Computed values

* TiCoPtAl in I-4m2: r²SCAN average DOS within approximately ±0.4 eV of the Fermi level 0.476 states/eV per atom